Sr2CaMn3O9 (#42) by PBE+U → enthalpy of formation -2.5 eV per atom
W3Mo5N8 (P-3m1), at 3 GPa by vdW-DF-C09 → volume per atom 10 Å^3/atom
ZnY6SiN8 (#6) by HSE → calculated minimum direct energy gap 2.269 eV
ordered Ge0.5Si0.5O2 (#31), under +4.5% shear between [001] and [100] by PBE+D3 → electron effective mass 0.36 m₀